DFT results

hydroxylated monoclinic HfO2(-111) with terminal OH, bridging OH and H2O densities of 2.3, 2.3 and 2.3 nm⁻², respectively, etch step *Hf + *OH + HCl(g) → *Hf-Cl + H2O(g) (HCl turning OH into H2O), 1.31 nm² slab cell / RPBE//r2SCAN+rVV10 (remark: not checked against measurements; no saddle was found) / overall barrier height with desorption, max(Ej − Ei) for state j after state i: 0.36 eV
inward H diffusion at stepped Mo(321), θ_H = 10.8 nm⁻² (6 atoms/cell), least-bound adatom, IS: lowest on-surface minimum, FS: lowest subsurface minimum at depth ≤ 2.15 Å, rest of the adlayer still adsorbed / rev-vdW-DF2 (remark: not checked against measurements; a lower route may have been missed) / overall electronic energy barrier (w/o ZPVE): 1.34 eV / ZPE(TS) − ZPE(IS): 0.04 eV / frequency factor at 300 °C: 9e+12 s⁻¹
hydroxylated α-Al2O3(0001) surface (15.3 bridging OH nm⁻²), reaction O-H* + SiMe3(NMe2) → O-SiMe3* + HNMe2 (first ligand exchange), in-plane supercell area 1.37 nm² / RPBE//r2SCAN+rVV10 (remark: r2SCAN+rVV10 missed its lab check on barriers; a higher saddle may lie on the way; a lower path may exist; includes a rearrangement after desorption; no saddle was found; the by-product is still bonded) / overall kinetic barrier for reaction and desorption (largest cumulative climb between any state and a later one): 3.03 eV
Cl-terminated Si(001)-(2×1), reaction GeH4(g) + Cl* → GeH3* + HCl(g) (exchange with a surface group; the two bonds swap partners) at a surface Si atom, in-plane supercell area 2.36 nm² / ωB97M-V//r2SCAN+rVV10 (remark: not checked against measurements; includes a rearrangement after desorption) / overall kinetic barrier for reaction and desorption (largest cumulative climb between any state and a later one): 1.94 eV